Computed values

crystal & case & method & remark & result \\
\hline
V_N near the SiO$_2$/Al$_{0.25}$Ga$_{0.75}$N interface on the polar faces of Al$_{0.25}$Ga$_{0.75}$N & 5.8 Å into the Al0.25Ga0.75N from interface 2, the N face, (000-1), of Al0.25Ga0.75N against SiO2, at a site bonded to 2 Al + 2 Ga & DFT-r2SCAN & one site in one model; includes a wider rearrangement of the stack; the same calculation in HSE06 missed its lab check & +1/0 trap level above the Al$_{0.25}$Ga$_{0.75}$N valence band edge 2.70 eV \\
aluminum vacancy near the Al$_2$O$_3$/Al$_{0.25}$Ga$_{0.75}$N(0001) interface & 4.1 Å into the Al0.25Ga0.75N from interface 2, the N face, (000-1), of Al0.25Ga0.75N against Al2O3, at a site bonded to 4 N & DFT-HSE06 & one site in one model; a metastable level; a broken-symmetry spin state; this method missed its lab check & +1/0 trap level above the Al$_{0.25}$Ga$_{0.75}$N valence band edge 0.88 eV; E$_{CBM}$(Al$_{0.25}$Ga$_{0.75}$N) − ε(+1/0) 2.83 eV; ε(+1/0) − E$_{VBM}$, a-Al$_2$O$_3$ 1.92 eV; separation between the amorphous Al$_2$O$_3$ conduction-band edge and the +1/0 trap level, E$_C$ − E$_t$ 3.51 eV \\